- Ag6TaNbS8 (P-4m2): HSE06 calculated Eg (with SOC) 2.57 eV
- Se8SnZr4 (R-3m): HSE06 calculated Eg (with SOC) 0.00 eV